Computed values

With GGA-PBEsol, we obtain for potassium silver lead selenide (KAgPbSe₂) (space group P2/c) a formation energy of -0.5 eV atom⁻¹.
Calculations on PbSe₄Te₂Zn₅ (space group P3m1) with LDA (remark: doubtful: it includes the strain energy of another functional's geometry) yield a formation energy of -0.4 eV atom⁻¹.
With GGA-PBEsol, we obtain for indium gold tin antimonide (In₅Au₂SnSb) (space group Imm2) a formation energy of -0.1 eV atom⁻¹.
Calculations on LiGeBiTe3 (space group P3m1) with HSE06 yield a formation energy of -0.4 eV atom⁻¹.
Calculations on As₂PSc₄Se (space group P4/mmm) with r²SCAN+rVV10 (remark: doubtful: it includes the strain energy of another functional's geometry) yield a formation energy of -1.7 eV atom⁻¹.
With r²SCAN, we obtain for cerium cobalt nickel arsenide (CeCoNiAs₂) (space group P4/nmm) a formation energy of -0.9 eV atom⁻¹.
Calculations on MnRhAgSn (space group F-43m) with LAK yield a formation energy of -0.1 eV atom⁻¹.
Calculations on As₂Ga₃InP₂ (space group R3m) with r²SCAN-L (remark: doubtful: it includes the strain energy of another functional's geometry) yield a formation energy of -0.4 eV atom⁻¹.